Relaxed structures from a DFT study of these cases:
- an Al vacancy with added 2 H near the interface of amorphous Al2O3 on amorphous InGaZnO4
- an Al vacancy near the interface of amorphous Al2O3 on amorphous InGaZnO4

They can include metastable forms and reference structures, such as a clean host or a free molecule. Learned potentials proposed many of the starting structures, and made any amorphous part.

A periodic cell (Al51Ga20H2In20O158Zn20, charge +2, net moment 1 μB), relaxed in HSE06:
271
Lattice="11 0 0 0 11 0 0 0 25.6374" pbc="T T T"
Ga 8.277 3.767 0.047
O 7.603 9.395 0.192
O 0.309 9.993 0.253
In 2.627 4.003 0.44
O 5.76 7.223 0.608
Zn 3.449 0.61 0.704
Zn 6.589 10.822 0.842
In 3.658 7.579 1.028
Ga 5.721 5.347 1.076
O 9.072 5.257 1.117
O 1.49 7.791 1.121
In 9.449 9.136 1.058
O 5.829 3.207 1.168
In 0.091 6.214 1.214
O 3.876 5.444 1.258
Zn 0.039 3.032 1.475
O 0.205 1.107 1.641
O 3.001 2.276 1.646
O 9.078 3.11 1.604
O 3.378 9.875 1.606
Zn 1.501 9.687 1.827
O 0.947 4.538 2.22
O 5.748 0.293 2.467
O 9.695 7.542 2.52
O 8.792 10.582 2.486
Ga 5.889 2.134 2.582
O 6.428 5.597 2.85
Zn 8.474 5.869 2.993
Ga 10.364 0.339 3.06
O 4.347 7.752 3.057
Ga 2.89 2.085 3.457
O 0.417 9.786 3.466
In 4.262 9.916 3.533
Zn 8.926 2.922 3.575
O 7.286 2.037 3.746
O 1.1 6.768 3.687
O 4.667 2.697 3.883
Zn 5.04 4.717 3.98
Ga 1.392 4.922 3.991
Ga 10.774 8.02 3.954
O 2.897 0.408 4.151
Zn 2.925 7.159 4.233
In 7.4 10.923 4.174
O 9.371 4.614 4.281
In 6.044 7.374 4.3
O 1.704 3.069 4.404
O 10.16 1.507 4.465
O 6.031 9.421 4.484
O 3.261 5.232 4.574
O 7.934 6.946 4.99
Zn 1.606 10.214 5.037
O 2.983 8.868 5.121
Ga 5.71 2.454 5.538
O 6.221 4.239 5.523
O 8.798 10.105 5.497
Zn 0.19 3.009 5.687
O 10.674 8.172 5.745
O 6.61 0.945 5.938
O 0.908 4.972 5.907
In 8.293 5.059 5.961
O 5.087 6.868 6.126
In 2.831 4.108 6.399
In 9.817 0.584 6.463
O 4.157 2.38 6.597
In 8.699 8.277 6.58
Zn 0.321 6.6 6.732
O 0.852 10.78 6.744
In 3.899 8.329 6.93
O 9.789 2.639 7.034
Zn 2.771 0.966 7.101
O 1.546 2.588 7.2
O 9.426 6.354 7.346
O 4.199 10.42 7.297
Zn 5.687 5.433 7.371
O 1.776 7.742 7.604
In 6.396 10.861 7.665
O 7.489 4.468 7.785
O 7.104 8.866 7.809
Ga 0.839 9.337 7.931
O 8.48 0.459 8.112
O 4.043 4.539 8.051
In 8.127 2.588 8.477
O 6.12 1.919 8.637
Ga 4.443 2.73 8.557
O 10.165 9.065 8.681
In 0.291 3.044 8.802
Zn 8.618 5.576 8.993
O 4.245 8.345 9.031
O 3.369 1.189 9.095
Ga 3.927 10.237 9.195
O 5.978 6.142 9.256
O 2.012 9.797 9.351
O 10.991 1.158 9.609
O 9.495 3.843 9.631
Zn 2.281 7.634 9.572
In 6.365 8.167 9.633
O 5.732 10.422 9.807
In 9.408 10.913 9.922
O 1.721 3.872 10.049
Zn 1.713 0.557 10.11
Ga 4.707 5.296 10.262
O 0.521 6.892 10.334
O 8.38 7.075 10.252
Ga 10.044 7.937 10.265
O 4.571 3.436 10.374
O 8.125 1.517 10.54
Zn 6.168 1.299 10.556
O 3.236 6.419 10.742
Ga 2.962 3.009 11.225
O 9.87 9.459 11.326
In 1.279 5.315 11.532
In 9.228 2.867 11.61
O 2.297 1.382 11.721
O 3.473 9.347 11.799
Zn 7.492 6.128 11.881
Ga 4.311 7.508 11.904
O 5.979 8.461 11.894
O 5.46 5.886 11.955
O 5.211 1.232 12.209
O 0.077 3.283 12.291
Zn 5.106 10.32 12.303
O 8.187 4.444 12.449
O 2.857 4.249 12.564
O 10.188 0.794 12.742
Ga 0.92 1.47 12.907
Ga 10.572 9.884 13.028
O 8.133 7.438 13.243
O 0.727 8.304 13.185
Ga 2.429 9.084 13.289
O 0.366 5.517 13.396
Zn 4.375 4.983 13.454
O 3.506 7.378 13.526
Ga 5.806 2.032 13.713
O 7.661 2.028 13.708
Ga 6.649 8.352 13.747
O 1.326 10.678 13.804
Al 7.765 3.837 14.048
O 5.888 3.863 14.032
H 8.782 7.224 13.971
Al 0.084 3.891 14.053
O 6.149 10.079 14.077
Al 0.477 6.953 14.347
O 1.031 2.421 14.402
O 9.454 9.992 14.489
O 9.448 3.425 14.724
In 9.19 1.072 14.812
O 10 7.318 15.101
O 3 9.213 15.113
Al 3.438 7.44 15.349
O 6.085 7.446 15.303
O 5.189 1.402 15.38
O 4.102 5.707 15.422
O 7.581 5.049 15.458
O 1.807 6.657 15.468
Al 1.778 10.391 15.599
Al 6.077 10.861 15.661
Al 9.848 8.873 15.771
O 2.984 3.385 15.926
O 0.542 4.239 15.934
Al 5.795 5.657 15.98
Al 1.357 2.466 16.138
Al 2.294 5.02 16.06
O 7.689 0.344 16.189
O 2.144 0.897 16.348
O 0.378 9.574 16.4
Al 4.484 2.686 16.492
O 10.501 1.85 16.574
Al 9.754 3.544 16.559
O 8.522 5.047 16.574
O 8.396 8.674 16.787
O 5.53 9.609 16.797
O 5.602 4.022 16.911
Al 6.66 8.139 16.958
O 3.749 7.621 17.229
O 8.04 2.731 17.267
O 6.512 6.351 17.495
Al 7.196 4.201 17.628
H 8.742 8.715 17.702
Al 7.805 1.082 17.783
O 2.225 5.257 17.824
Al 4.146 9.231 17.817
O 2.65 10.052 17.796
O 4.175 1.79 17.971
O 1.459 2.567 18.067
Al 0.883 9.498 18.137
Al 2.527 0.92 18.189
O 10.236 3.708 18.391
Al 2.667 6.837 18.39
Al 10.801 1.785 18.54
O 1.22 7.798 18.585
O 6.409 0.457 18.683
O 0.786 0.189 18.817
O 9.248 0.824 18.771
Al 1.168 4.226 18.829
O 6.838 8.423 18.781
O 10.148 9.062 18.797
Al 7.225 6.671 19.129
O 9.01 6.622 19.163
O 7.507 4.627 19.324
Al 10.644 7.386 19.439
Al 4.994 1.375 19.509
Al 9.424 4.899 19.525
O 4.571 9.252 19.596
O 0.212 5.56 19.701
Al 9.45 10.367 19.742
Al 6.374 9.889 19.821
O 3.569 6.644 19.891
O 3.247 0.734 19.968
O 2.189 4.045 20.314
O 0.423 1.991 20.388
O 5.89 2.727 20.447
O 6.03 6.304 20.398
O 7.957 10.219 20.573
Al 0.955 0.242 20.7
Al 4.913 7.698 20.71
Al 6.095 4.547 20.811
O 1.923 9.681 20.823
O 5.528 0.248 20.941
Al 3.015 5.425 21.049
Al 3.659 10.235 21.017
O 10.392 10.512 21.149
O 9.513 4.64 21.229
O 10.907 7.573 21.161
O 6.26 8.702 21.444
Al 1.402 2.941 21.473
Al 6.509 1.568 21.729
O 4.423 4.556 21.727
Al 0.093 5.741 21.727
Al 1.521 8.175 21.787
O 3.686 8.376 21.908
O 1.876 6.373 21.977
O 8.161 2.126 22.243
Al 7.628 9.517 22.155
Al 8.622 3.842 22.448
O 7.043 4.662 22.371
O 1.006 0.516 22.513
O 2.757 2.393 22.504
O 0.634 4.066 22.528
O 3.81 10.843 22.818
Al 4.19 3.274 22.922
Al 10.619 10.264 22.885
O 9.106 9.049 23.003
O 7.087 0.013 23.12
O 5.532 2.104 23.139
Al 2.463 0.841 23.319
O 10.308 6.031 23.319
O 0.78 8.913 23.318
O 5.106 6.601 23.555
Al 4.18 8.049 23.567
Al 6.576 5.764 23.682
Al 5.336 10.915 23.724
Al 8.368 1.212 23.791
Al 9.455 7.453 23.78
O 9.271 3.796 24.096
O 7.703 7.102 24.099
O 9.926 0.464 24.166
Al 0.045 4.284 24.169
O 5.44 9.188 24.208
O 4.143 3.449 24.673
O 2.885 8.145 24.73
O 2.087 0.665 24.98
Al 1.094 8.473 25.04
O 7.502 2.042 25.093
Al 5.702 2.549 25.096
O 6.692 4.709 25.134
Al 6.614 8.156 25.066
O 0.427 2.725 25.19
O 5.201 0.748 25.319
O 1.106 5.215 25.259
O 10.303 7.723 25.329
Al 0.354 0.879 25.435

A periodic cell (Al51Ga20H2In20O158Zn20, net moment 1 μB), relaxed in HSE06:
271
Lattice="11 0 0 0 11 0 0 0 25.6374" pbc="T T T"
O 7.574 9.472 0.239
Ga 8.283 3.75 0.316
O 0.25 9.923 0.256
In 2.576 3.969 0.505
O 5.691 7.198 0.628
Zn 6.885 0.227 0.657
Zn 3.531 0.555 0.681
Ga 5.687 5.322 1.071
O 8.986 5.324 1.06
In 10.954 6.143 1.137
In 3.579 7.535 1.067
O 1.391 7.722 1.113
In 9.403 9.087 1.075
O 5.857 3.233 1.18
O 3.836 5.412 1.295
O 3.067 2.223 1.635
O 9.063 2.683 1.623
Zn 10.972 2.9 1.632
O 3.345 9.813 1.585
O 0.383 0.974 1.746
Zn 1.47 9.651 1.828
O 0.92 4.484 2.173
O 5.795 0.295 2.313
O 9.679 7.524 2.515
O 8.823 10.554 2.536
Ga 5.823 2.106 2.568
O 6.405 5.584 2.846
Zn 8.457 5.796 2.914
Ga 10.392 0.293 3.12
O 4.348 7.722 3.062
Ga 2.875 2.026 3.433
Zn 8.863 2.843 3.538
O 0.432 9.722 3.49
In 4.306 9.897 3.458
O 1.12 6.724 3.684
O 7.166 2.043 3.833
O 4.627 2.679 3.879
Ga 10.784 7.961 3.935
Zn 5.033 4.692 3.97
Ga 1.378 4.884 3.951
O 2.929 0.356 4.135
O 9.324 4.55 4.236
In 7.446 10.918 4.207
O 1.663 3.017 4.335
Zn 2.941 7.119 4.257
In 6.067 7.365 4.291
O 6.061 9.425 4.422
O 10.125 1.455 4.516
O 3.244 5.182 4.544
O 7.943 6.945 5.006
Zn 1.635 10.157 5.029
O 3.019 8.838 5.104
Ga 5.759 2.417 5.495
O 6.202 4.229 5.519
Zn 0.154 2.944 5.631
O 8.811 10.104 5.584
O 10.693 8.117 5.72
O 0.887 4.914 5.869
In 8.287 5.049 5.926
O 6.665 0.925 6
O 5.071 6.837 6.09
In 2.829 4.049 6.34
In 9.852 0.526 6.615
O 4.182 2.342 6.558
In 8.756 8.254 6.625
Zn 0.346 6.558 6.711
O 0.895 10.729 6.734
In 3.917 8.317 6.913
O 9.787 2.608 7.044
Zn 2.791 0.927 7.066
O 1.55 2.548 7.138
Zn 5.659 5.383 7.334
O 9.449 6.295 7.324
O 4.196 10.407 7.286
O 1.803 7.701 7.592
In 6.439 10.838 7.707
O 7.487 4.441 7.752
O 7.08 8.817 7.766
Ga 0.864 9.299 7.936
O 3.999 4.503 8.011
O 8.502 0.427 8.275
In 8.124 2.573 8.463
Ga 4.432 2.716 8.521
O 6.116 1.949 8.643
O 10.174 8.945 8.564
In 0.308 3.05 8.735
Zn 8.577 5.568 8.956
O 4.235 8.332 9
O 3.356 1.193 9.067
O 5.95 6.089 9.216
Ga 3.924 10.227 9.184
O 0.043 1.093 9.364
O 2.013 9.778 9.375
O 9.524 3.873 9.575
Zn 2.302 7.605 9.561
In 6.351 8.129 9.577
O 5.717 10.464 9.756
Zn 1.715 0.573 10.09
O 1.639 3.92 10.067
In 9.466 0.085 10.205
O 8.372 7.025 10.224
Ga 10.014 7.914 10.166
Ga 4.709 5.291 10.275
O 4.535 3.432 10.367
O 0.527 6.915 10.355
Zn 6.137 1.315 10.533
O 8.097 1.675 10.594
O 3.241 6.415 10.758
Ga 2.908 3.073 11.184
O 9.773 9.348 11.301
In 9.187 3.116 11.541
In 1.266 5.389 11.592
O 2.298 1.441 11.694
O 6.033 8.368 11.658
O 3.552 9.366 11.829
Zn 7.382 6.343 11.932
Ga 4.363 7.512 11.92
O 5.423 5.835 11.983
O 10.379 0.64 12.237
O 5.369 1.078 12.253
Zn 5.329 10.147 12.306
O 0.006 3.347 12.36
O 8.168 4.619 12.456
O 2.789 4.24 12.59
Ga 0.906 1.484 12.858
Ga 10.611 9.875 12.946
O 0.727 8.331 13.244
Ga 2.467 9.106 13.285
Zn 4.352 4.94 13.445
O 8.081 7.474 13.416
O 0.363 5.58 13.49
O 3.467 7.379 13.504
Ga 5.966 1.88 13.735
O 7.836 2.088 13.747
O 1.362 10.722 13.768
O 5.864 3.734 13.89
Al 7.759 3.935 14.019
H 8.809 7.178 14.013
Al 10.991 3.955 14.121
O 6.23 10.117 14.192
Ga 6.998 8.486 14.445
O 9.531 10.142 14.436
O 0.658 2.288 14.451
Al 0.507 7.019 14.462
O 9.363 3.735 14.883
In 9.264 1.162 14.989
O 3.001 9.242 15.117
O 7.042 5.106 15.162
O 10.04 7.357 15.298
Al 3.548 7.49 15.332
O 5.277 1.448 15.426
O 4.019 5.651 15.366
O 5.674 7.538 15.448
O 1.854 6.723 15.543
Al 1.765 10.425 15.56
O 2.966 3.354 15.822
Al 9.718 8.981 15.798
Al 6.125 10.918 15.799
O 0.598 4.241 15.964
Al 2.341 5.036 16.038
Al 1.327 2.479 16.131
Al 5.619 5.747 16.071
O 7.955 8.705 16.107
O 7.742 0.445 16.291
O 2.127 0.932 16.31
O 0.312 9.683 16.356
Al 4.488 2.745 16.479
O 10.45 1.894 16.627
Al 9.754 3.6 16.713
H 9.134 5.99 16.689
O 5.456 9.723 16.899
O 5.538 4.116 16.981
Al 6.539 8.213 17.043
O 8.941 5.184 17.194
O 8.016 2.911 17.282
O 3.792 7.627 17.287
O 6.611 6.368 17.488
Al 7.199 4.444 17.594
O 2.376 5.221 17.809
O 2.619 10.128 17.763
Al 7.82 1.253 17.859
O 4.181 1.851 17.948
Al 4.071 9.267 17.862
O 1.484 2.584 18.062
Al 0.85 9.579 18.078
Al 2.531 0.985 18.17
Al 2.611 6.854 18.374
O 10.287 3.56 18.529
O 1.267 7.937 18.553
O 6.417 0.566 18.68
Al 10.818 1.81 18.662
Al 1.113 4.293 18.718
O 10.136 9.117 18.698
O 0.782 0.22 18.836
O 9.239 0.882 18.831
O 6.788 8.494 18.779
O 0.103 5.745 19.04
Al 7.197 6.767 19.226
Al 9.427 5.045 19.312
O 7.464 4.743 19.351
O 8.922 6.816 19.412
Al 10.639 7.461 19.355
Al 5.022 1.493 19.503
O 4.514 9.31 19.634
Al 9.422 10.358 19.711
Al 6.331 9.973 19.818
O 3.241 0.855 19.934
O 3.415 6.719 19.946
O 1.905 4.213 20.366
O 5.909 6.373 20.383
O 0.426 1.943 20.454
O 5.929 2.788 20.467
O 7.929 10.232 20.55
Al 0.94 0.217 20.729
Al 4.813 7.756 20.75
Al 6.12 4.606 20.805
O 5.49 0.337 20.899
O 1.994 9.741 20.867
O 9.74 4.674 21.015
Al 3.691 10.425 20.974
Al 2.931 5.472 21.089
O 0.051 7.489 21.081
O 10.387 10.442 21.133
Al 1.299 2.986 21.506
O 6.173 8.775 21.462
O 4.356 4.573 21.666
Al 6.558 1.644 21.823
Al 1.612 8.179 21.804
Al 0.033 5.774 21.852
O 3.587 8.27 22.002
O 1.806 6.294 22.163
Al 7.554 9.618 22.156
O 8.217 2.337 22.263
O 7.15 4.851 22.319
Al 8.817 4.177 22.433
O 0.978 0.501 22.542
O 2.688 2.451 22.529
O 0.47 3.996 22.655
O 3.821 10.911 22.781
Al 4.13 3.367 22.938
Al 10.579 10.268 22.896
O 6.951 0.107 23.013
O 9.029 9.085 23.002
O 5.582 2.383 23.139
O 9.773 5.934 23.135
Al 2.444 0.854 23.326
O 0.742 8.89 23.3
O 5.011 6.472 23.586
Al 4.135 7.941 23.631
Al 6.553 5.776 23.717
Al 5.315 10.849 23.736
Al 9.269 7.472 23.772
Al 8.675 1.72 23.875
O 9.969 0.535 24.198
O 9.297 3.531 24.197
O 7.566 7.175 24.185
O 5.358 9.145 24.247
Al 0.085 3.936 24.334
O 4.058 3.492 24.699
O 2.821 8.075 24.762
O 2.116 0.538 24.983
Al 5.701 2.651 25.032
Al 1.032 8.418 25.024
O 6.681 4.625 25.102
O 5.171 0.821 25.224
O 7.484 1.959 25.184
O 0.999 5.133 25.218
O 10.256 7.681 25.236
Al 6.554 8.234 25.19
O 0.545 2.575 25.345
Al 0.414 0.753 25.519
